Calculated properties

| compound | case | method | remark | harmonic vibrational frequency of the O-H stretch [cm^-1] | r(O–H) [Å] | Bader charge on H [e] |
|---|---|---|---|---|---|---|
| H_i in low-density a-InGaZnO4 (ρ = 4.75 g/cm³) | charge -1, as a hydroxyl whose O is bonded to Zn at 2.00 Å, In at 2.20 Å, In at 2.36 Å, with the next O 2.39 Å from H | DFT-r2SCAN | a learned potential made the glass; this method's wavenumbers just missed their lab check | 3745 | 0.966 | 0.56 |